Computed values

At the DFT-r2SCAN level, orthorhombic HfKLiTe3 in #62 shows a mass per unit volume of 5.30 g cm⁻³, a ΔE vs. competing phases of -7 meV per atom and a cohesive energy per atom of 3.75 eV/atom.

According to DFT-r2SCAN, Sr2(NO3)(OH)3 in P-62m has a ΔH_f of -1.69 eV/atom.

At the DFT-r2SCAN level, orthorhombic Br4Na2OTi in #44 shows an optical permittivity ε_opt of 3.28, a wavenumber of the softest optical phonon of 32 cm^-1, a highest phonon frequency at Γ with the non-analytical term correction of 832 cm^-1 and a Na vibrational wavenumber (in phase with its own images) of 143 cm^-1.

According to DFT-r2SCAN, monoclinic H2LuNa3O8Si2 in #15 has a ΔH_f of -2.53 eV/atom.